DFT (PBEsol) run on face-centered cubic iridium, diffusion of Ir-site Ge via Ir vacancies, path: the lowest for long-range travel finished: migration energy ΔE_m = 2.30 eV
LAK run on C14 WBe2 in P63/mmc, r2SCAN structure finished: product of bulk resistivity and electron mean free path for current along a, with constant mean free path = 24.3 ×10⁻¹⁶ Ω m², ρ₀λ product along c (constant mean free path approximation) = 14.4 ×10⁻¹⁶ Ω m², product of bulk resistivity and electron mean free path ρ_0λ (constant λ, conductivity averaged over directions) = 19.8 ×10⁻¹⁶ Ω m²
harmonic transition-state theory on r2SCAN+rVV10//rev-vdW-DF2 run on MoOBr₄* → MoBr₄* + O* on the Si-terminated tetragonal MoSi₂(112) surface (remark: the same calculation in rev-vdW-DF2 missed its lab check on barriers; the surface itself rearranges; a lower path, on which other bonds change too, may exist; only an estimate, as no saddle converged) finished: lg(k_fwd/s⁻¹) at 200 °C = 8.9, lg(k_fwd/s⁻¹) at 300 °C = 9.5, lg(k_fwd/s⁻¹) at 400 °C = 9.9
HSE06-D3(BJ)//r2SCAN+rVV10 run on Si(111) whose top-layer Si atoms each carry one H, etch step (*Si)2SiF2 + H2O(g) → (*Si)SiF2(OH) + *SiH (H2O breaking the Si-Si back bond; once the site has reacted with 1 HF), 1.15 nm² supercell (remark: r2SCAN+rVV10 missed its lab check on barriers) finished: intrinsic activation energy (relative to the adsorbed reactant) = 1.27 eV, transition state energy with respect to the separated reactants = 1.07 eV, backward reaction barrier = 1.70 eV, overall barrier (largest rise from any state to a later one) = 1.27 eV
ωB97M-V//ωB97X-D3(BJ) run on electron-induced loss of a singly charged hydrogen cation from gas-phase BH₂I leaving neutral BHI and 2 free electrons (remark: not checked against measurements) finished: thermochemical reaction threshold ΔE(0 K) = 17.92 eV
B3LYP-D4/C-PCM with no outer waters run on water-solvated [Mn(HO₂)₂(H₂O)₄] complex, octahedral, sextet, ligand bound by 2 O, protonated at O ×2; ligand, in any protonation state: peroxide finished: length of the shortest bond between Mn and the ligand's O = 2.086 Å, longest bond length from Mn to the ligand's O = 2.092 Å, shortest Mn–O_w bond distance = 2.280 Å, longest Mn–O(H2O) bond = 2.326 Å
hybrid DFT (HSE06) run on β-silicon nitride, C substitutional on Si adjacent to a Si monovacancy, charge 0, spin 1, about C1 symmetry, nucleus: N with 1 N at 1.37 Å and 2 Si at 1.84 to 1.85 Å, 3.12 Å from the atom with the most spin (remark: the ground state is unsure) finished: ¹⁴N HFC principal value A_ii (lowest in magnitude) = 5.77 MHz, principal component of A(¹⁴N) with the second-largest magnitude = 6.17 MHz, largest-magnitude principal component of the nitrogen-14 hyperfine interaction = 44.3 MHz, core contribution to A_iso(¹⁴N) = -12.6 MHz
RPBE//rev-vdW-DF2 run on CH₃C(CH₃)O(a) → CH₃C(CH₂)O(a) + H(a) on the Ru(0001) facet (remark: the reactant is unbound in this method, so this means little) finished: forward activation barrier from the adsorbed reactant = 0.37 eV
rev-vdW-DF2 run on reaction Mo(C6H6)(CO)3* → Mo(cyclo[CCHCHCHCHCH])(CO)3* + H* on Mo(110) precovered with 11.4 O per nm², supercell area of 1.75 nm² (remark: this method missed its lab check on clean surfaces' barriers; the layer has a lower arrangement that the search missed; the layer rearranges into a higher form than its reference, and a lower one may exist; the clean surface's cell may differ in width; it binds differently on the clean surface) finished: transition-state destabilization relative to the clean surface, both energies referenced to the gas (positive = less stable) = 4.06 eV
HSE06 (partly with r2SCAN force constants) + T-matrix and Boltzmann transport run on c-boron nitride, P interstitial defect, q = +3, no scattering by free electrons or holes (remark: the same calculation in r2SCAN missed its lab check on dopants that give free carriers; the defect's scattering is probably a little low; from a small supercell, whose images affect the defect strongly) finished: lattice thermal conductivity at 300 K for a defect concentration of 1 × 10¹⁷ cm⁻³ = 901 W/m-K, lattice thermal conductivity at 300 K for a defect concentration of 1 × 10¹⁸ cm⁻³ = 870 W/m-K, k_L (300 K, defect conc. 1e19 cm⁻³) = 682 W/m-K, phononic thermal conductivity at 300 K with 1 × 10²⁰ defects per cubic centimeter = 327 W/m-K, κ_L at 300 K with 1 × 10²¹ defects/cm³ = 119 W/m-K
hybrid DFT (HSE06) run on c-boron phosphide, Cr interstitial defect, zero net charge (remark: from a small supercell, whose images affect the defect strongly) finished: on-site IFC of Cr (isotropic) = 26.2 eV/Å²
r2SCAN with spin–orbit coupling run on LuCd₃ intermetallic in Cmcm, no. 63, crystal structure from r2SCAN, cell edges c, a, b in order of increasing length finished: ballistic conductance per unit area across the (001) plane = 0.574 ×10¹⁵ S/m², ballistic conductance per unit area across the (100) plane = 0.390 ×10¹⁵ S/m², ballistic conductance per unit area across the (010) plane = 0.447 ×10¹⁵ S/m², ballistic conductance per unit area across the (110) plane = 0.400 ×10¹⁵ S/m², ballistic conductance per unit area across the (101) plane = 0.537 ×10¹⁵ S/m², ballistic conductance per unit area across the (011) plane = 0.564 ×10¹⁵ S/m²
a mean-field microkinetic model on rev-vdW-DF2 (worse than guessing on published processes) run on thermal ALD of CuAl2 on Al-terminated θ-CuAl2(001) from [Cu(iPr-amd)]2, then AlI3, then H2, doses: 10 Pa for 2 s then 100 Pa for 10 s then 100 Pa for 10 s, with 5 s purges, iPr-amd: N,N'-diisopropylacetamidinate (remark: this model missed its lab check; the precursor already loosens a ligand as it lands; the model has no sink for the precursor's carbon, so any that stays limits growth; saturation is unsure, as dense layers rebuild the surface; no growth of CuAl2; that may be false, as this functional puts deposition too far uphill) finished: net Al growth per cycle at 400 °C = 0.00 atoms/nm², net Cu growth per cycle at 400 °C = 0.00 atoms/nm²
LAK on r2SCAN geometries run on a-InGaZnO (In:Ga:Zn = 1:2:1), O atom (bonded to 1 In, 1 Ga and 1 Zn; 3.58 Å from the defect) at interstitial H (charge -1; as a hydroxyl; nearest metals Ga at 2.3 Å, In at 2.5 Å, Ga at 2.6 Å, In at 2.8 Å and Ga at 2.9 Å) (remark: such values missed their lab check; a learned potential made the glass; it may ionize in a larger cell; metals trap two of the electrons, and in HSE06 such forms are almost never as stable as charge +1; includes a lasting rearrangement of the glass) finished: ¹⁷O quadrupolar coupling constant C_Q = 4.15 MHz
r2SCAN with HSE06 band edges run on ScAl7N8 in Cm, Sn on Sc's site, an ordered alloy, in the growth that favours it most, with chemical potentials relative to the elements of 0 eV for Sn and -3.33 eV for Sc (remark: the host itself is unstable; the chemical potentials are unsure; not checked against measurements) finished: E_f(q = +1, E_F = E_VBM) = -2.22 eV, E_f(q = -1, E_F = E_VBM) = 7.23 eV, E_f(q = -2, E_F = E_VBM) = 13.01 eV, defect formation enthalpy with the Fermi energy at midgap = 0.45 eV
hybrid DFT (HSE06) run on N on O's site in amorphous Ga-Zn oxide (Ga:Zn = 1:1), at an O site originally bonded to Ga at 1.84 Å, Ga at 1.89 Å, Zn at 1.91 Å, Fermi level at the conduction band minimum, against ½N2 and ½O2 (remark: a learned potential made the glass; not checked against measurements, and a related check on crystals missed; one site in one model) finished: formation energy of the defect in the +1 charge state = 5.82 eV, formation energy of the defect in the -1 charge state = 3.16 eV
scalar-relativistic LDA run on an isolated pair of neutral Tc and Ir atoms, lowest electronic state found, head-on collision, by centre-of-mass energy (remark: not checked against measurements) finished: r_min(E = 300 eV) = 0.951 Å, r_min(E = 1000 eV) = 0.725 Å, r_min(E = 3000 eV) = 0.532 Å
optB88-vdW//r2SCAN+rVV10 run on bare TiN(100), reaction [C2H3O2]* + Mo(NtBu)2(NMe2)2 → NMe2* + [C2H3O2]Mo(NtBu)2(NMe2)* (Mo(NtBu)2(NMe2)2 = bis(tert-butylimido)bis(dimethylamido)molybdenum) at a full inhibitor layer of acetic acid (bound by AcOH → C2H3O2* + ½ H2; 5.6 per nm²), 1.78 nm² cell (remark: not checked against measurements; from a constrained structure, not a true saddle) finished: E_TS relative to the separated reactants = 3.17 eV
ωB97X-V run on gas-phase insertion TS for WF₆ + SiF₂ → W(SiF₃)F₅, on the S = 0 spin surface finished: interatomic distance R(W-F) of the cleaving bond = 1.94 Å, MBO of the breaking W–F bond = 0.76, r(W–Si) for the bond being formed = 3.12 Å, W–Si Mayer bond order (forming bond) = 0.34, r(Si–F) for the bond being formed = 2.23 Å, Si–F Mayer bond order (forming bond) = 0.21
DFT (r2SCAN) run on Ni segregated at the Σ9 (221)[11̄0] symmetric tilt grain boundary in fcc Cu, one Cu atom replaced by solute per 0.77 nm² of GB, 3.4 Å from the boundary plane (remark: this method missed its lab check) finished: segregation energy relative to a substitutional site in bulk Cu (negative = favorable segregation) = 0.02 eV
HSE06 on r2SCAN geometries run on an extra In atom in organosilicate glass (SiCOH) with two methyl groups to three Si, charge +1, Fermi level at mid-gap, mean over cells' lowest sites (remark: not checked against measurements; the glass is a bond-switching model) finished: E_sol vs. isolated In atom = -1.60 eV
RPBE on r2SCAN+rVV10 geometries run on P4mm PbTiO₃(001) slab between two RuO₂-terminated SrRuO₃(001) electrodes held at the same potential, 17 cation planes thick, ending in PbO, cubic perovskite SrRuO3 strained to fit the film, abrupt single-domain model, with Ba in place of all the outermost cations at its top interface, polarized toward the top interface (remark: the same calculation in HSE06 missed its lab check; carriers spilled into the film in r2SCAN+rVV10, so barriers and fields reflect a pinned band edge, not the interface) finished: Φ_n (P pointing away from the interface) = 0.93 eV, Φ_n (P pointing toward the interface) = -0.28 eV, hole SBH at the interface on the tail side of the polarization vector = 0.74 eV, E_F − E_V at the interface that the polarisation points towards = 1.95 eV
r2SCAN+rVV10 run on Pca2₁ ZrO₂ with 6.25% B on cation sites, compensated by vacancies on 1.56% of O sites, fully relaxed, single Zr₃₀B₂O₆₃ SQS finished: cell volume per cation = 33.80 Å³, mean polar shift of the anions from ideal fluorite positions = 0.249 Å
PBEsol on r2SCAN geometries run on excess Au atom in non-crystalline As₂Se₃, -1 charge state, Fermi level at the middle of the gap, averaged over supercells using the most stable site in each (remark: not checked against measurements; a learned potential made the glass; the guest binds to a flaw of the glass in some cells) finished: E_sol (ref. bulk Au) = 0.10 eV, E_sol vs. isolated Au atom = -3.63 eV
scalar-relativistic r2SCAN run on isolated neutral Ta–Bi diatomic system, lowest electronic state found, unrestricted calculation finished: number of unpaired electrons (n_α − n_β) at r = 1 Å = 0.00, number of unpaired electrons (n_α − n_β) at r = 1.1 Å = 0.00, number of unpaired electrons (n_α − n_β) at r = 1.2 Å = 2, number of unpaired electrons (n_α − n_β) at r = 1.3 Å = 2, number of unpaired electrons (n_α − n_β) at r = 1.4 Å = 2, number of unpaired electrons (n_α − n_β) at r = 1.8 Å = 2
rev-vdW-DF2 on r2SCAN+rVV10 geometries run on a-Si₂N₂O, one H2 molecule, bottleneck of one cell, ring atoms: 5 Si and 5 N, center to nearest atom of unperturbed glass: 2.09 Å, shortest contact: 2.21 Å for H–O (remark: not checked against measurements; a learned potential made the glass) finished: activation energy for permeation, from the gas phase to the top of the easiest path through the glass = 1.10 eV, activation energy for diffusion, from the most stable site to the top of the easiest path through the glass = 1.08 eV
PBEsol on r2SCAN+rVV10 geometries run on N on the O sublattice at the 180° domain boundary on (100) in polar orthorhombic HfO₂ (Pca2_1, No. 29), with the tetragonal pattern reversed and the polar layers in register, charge -1, defect at (0.25, 0.75, 0.25) of the non-polar parent's cell, 3-fold O site, one defect per 51 Å² of wall, wall moving with oxygen crossing the cation plane (remark: not checked against measurements) finished: DW migration barrier, defect-free, same wall area = 0.103 eV
hybrid DFT (HSE06) run on alpha-aluminum oxide in R3̄c, no. 167, Si substitutional on Al adjacent to an Al monovacancy, charge -1, spin 1/2, about C1 symmetry, nucleus: Si with 6 O at 1.75 to 1.88 Å, part of the defect, 5.48 Å from the atom with the most spin (remark: the isotropic part lacks core polarization) finished: smallest-magnitude principal value of the ²⁹Si hyperfine tensor = 0.00 MHz, median-magnitude eigenvalue of A(²⁹Si) = 0.28 MHz, ²⁹Si A-tensor eigenvalue of greatest magnitude = 0.30 MHz
HSE06 (relaxed in HSE06) run on single F-for-O substitution in an amorphous oxide with cation composition In:Ga:Zn = 5:1:6, mean value over the sites (remark: a learned potential made the glass; not checked against measurements; the sites that gave a value needn't be typical) finished: energy of the oxygen vacancy filling reaction with half a molecule of F₂ (defect charge +2 unfilled and +1 filled, Fermi level at the conduction band minimum, negative if favoured) = -4.20 eV
ωB97M-V//ωB97X-D3(BJ) run on gas-phase dissociative ionization e⁻ + Nb(NMe2)4 → Nb(NMe2)3 + NMe2⁺ + 2 e⁻ (remark: not checked against measurements; a ground state's spin is unsure; the ion is taken intact, though it has a lower isomer) finished: thermochemical reaction threshold ΔE(0 K) = 12.40 eV
PBEsol + Boltzmann transport with a constant mean free path run on Ta₅Ga₃ intermetallic in I4/mcm, no. 140, after r2SCAN structural relaxation (remark: the same calculation in r2SCAN missed its lab check; so anisotropic that a polycrystal's value can lie far from the mean) finished: single-band carrier concentration at 295 K from the absolute value of the mean R_H = 2.92 ×10²² cm⁻³, μ_H(295 K) per nm of mean free path = 1.00 cm² V⁻¹ s⁻¹
ωB97M-V//r2SCAN+rVV10 run on methylated amorphous SiO2 (a model of SiOCH), with 2.8 Si-CH3 and 1.4 OH per nm², PH3 adsorbed, 1.45 nm² cell (remark: not checked against measurements; one patch of a glass that a learned potential made; the slab may have a lower form) finished: adsorption energy for molecular (undissociated) adsorption, negative if favourable = -0.41 eV